ordered Hg0.8Zn0.2Te [Imm2]
functional: DFT (LDA)
lattice parameter along the a axis: 4.503 Å
length of lattice vector b: 22.50 Å
lattice parameter c: 6.356 Å
mass density: 7.766 g/cm^3
mean nearest-neighbour (NN) spacing: 2.718 Å

beta-NaS, under biaxial strain of +1% in the (0001) plane
functional: DFT-r2SCAN
lattice parameter along the a axis: 4.487 Å
lattice parameter c: 10.14 Å
mass density: 2.068 g/cm^3
mean nearest-neighbour (NN) spacing: 2.520 Å
shortest S–neighbor distance in the first coordination shell: 2.151 Å
maximum distance from S to its first-shell neighbors: 2.151 Å
measured: unstrained NaS (β, Li2O2 type, P63/mmc): a = 4.494, c = 10.228 Å (X-ray diffraction), density 2.05 g/cm³

MgCd5Se3Te3 [P3m1], -1% uniaxial strain parallel to [0001]
functional: DFT-PBEsol
lattice parameter along the a axis: 4.455 Å
lattice parameter c: 21.54 Å
mass density: 5.409 g/cm^3
mean nearest-neighbour (NN) spacing: 2.691 Å
shortest Se–neighbor distance in the first coordination shell: 2.624 Å
maximum distance from Se to its first-shell neighbors: 2.680 Å

alpha-Si3N4, +1.5% uniaxial strain parallel to [1-100]
functional: DFT-PBEsol
lattice parameter along the a axis: 7.852 Å
lattice parameter c: 5.619 Å
mass density: 3.136 g/cm^3
mean nearest-neighbour (NN) spacing: 1.735 Å
shortest N–neighbor distance in the first coordination shell: 1.727 Å
maximum distance from N to its first-shell neighbors: 1.757 Å
measured: unstrained Si3N4 (α, P31c): a = 7.76, c = 5.64 Å (powder, X-ray and electron diffraction), density 3.18 g/cm³ (ceramic, sintered)

ordered H2Mg0.5Zn0.5O2 [C2/m], +0.75% uniaxial strain parallel to [010]
functional: PBE+D3(BJ)
lattice parameter along the a axis: 10.67 Å
length of lattice vector b: 3.209 Å
lattice parameter c: 5.505 Å
mass density: 3.237 g/cm^3
mean nearest-neighbour (NN) spacing: 1.198 Å
shortest Zn–neighbor distance in the first coordination shell: 2.127 Å

WMo2CrN4 [P3m1], under biaxial strain of -1% in the (0001) plane
functional: DFT-PBE
remark: doubtful
lattice parameter along the a axis: 2.813 Å
lattice parameter c: 11.16 Å
mass density: 10.51 g/cm^3
mean nearest-neighbour (NN) spacing: 2.116 Å
shortest Mo–neighbor distance in the first coordination shell: 2.141 Å
maximum distance from Mo to its first-shell neighbors: 2.235 Å

RuRh2CoAl4 [P4mm], under biaxial strain of -0.75% in the (001) plane
functional: DFT-PBEsol
lattice parameter along the a axis: 2.920 Å
lattice parameter c: 11.80 Å
mass density: 7.817 g/cm^3
mean nearest-neighbour (NN) spacing: 2.519 Å
shortest Co–neighbor distance in the first coordination shell: 2.465 Å
maximum distance from Co to its first-shell neighbors: 2.507 Å

ordered Ga0.5Al0.5P [R3m], under biaxial strain of -4.5% in the (0001) plane
functional: DFT-PBE
lattice parameter along the a axis: 3.709 Å
lattice parameter c: 19.82 Å
mass density: 3.347 g/cm^3
mean nearest-neighbour (NN) spacing: 2.274 Å
shortest P–neighbor distance in the first coordination shell: 2.211 Å
maximum distance from P to its first-shell neighbors: 2.337 Å

Ba2LuNbO6 [Fm-3m]
functional: DFT (LDA)
lattice parameter along the a axis: 8.269 Å
mass density: 7.502 g/cm^3
mean nearest-neighbour (NN) spacing: 2.187 Å

AgSe [Cccm]
functional: DFT (LDA)
remark: doubtful
lattice parameter along the a axis: 4.987 Å

NbZrCN [P4/mmm]
functional: DFT-PBEsol
lattice parameter along the a axis: 3.168 Å
lattice parameter c: 4.535 Å
mass density: 7.667 g/cm^3
mean nearest-neighbour (NN) spacing: 2.240 Å
shortest Zr–neighbor distance in the first coordination shell: 2.240 Å
maximum distance from Zr to its first-shell neighbors: 2.267 Å

Mg6LaPd [Amm2], at 1.5 GPa
functional: DFT-PBE
lattice parameter along the a axis: 4.774 Å
length of lattice vector b: 6.119 Å
lattice parameter c: 12.62 Å
mass density: 3.524 g/cm^3
mean nearest-neighbour (NN) spacing: 2.936 Å
average distance from the Pd site to its 10 nearest neighbors: 3.002 Å